Calculated properties

| Crystal | Functional | Remark | Thermodynamic energy threshold E_thr at 0 K [eV] |
|---|---|---|---|
| gas-phase dissociative electron attachment e⁻ + TaF4(NHMe) → TaF4 + NHMe⁻ | CCSD(T)//ωB97X-D3(BJ) | not checked against measurements | 3.63 |
| gas-phase dissociative ionization e⁻ + Zr(SiMe3)(OMe)3 → Zr(OMe)3⁺ + SiMe3 + 2 e⁻ | r2SCAN-D4//ωB97X-D3(BJ) | not checked against measurements | 8.18 |
| gas-phase ion-pair formation e⁻ + Ti(OMe)4(OMe2) → Ti(OMe)3(OMe2)⁺ + OCH3⁻ + e⁻ | B2GP-PLYP-D3(BJ)//ωB97X-D3(BJ) | not checked against measurements | 7.25 |
| gas-phase dissociative electron attachment e⁻ + TeH(NEt2) → TeH⁻ + NEt2 | PBE0-D3(BJ)//ωB97X-D3(BJ) | not checked against measurements | -0.42 |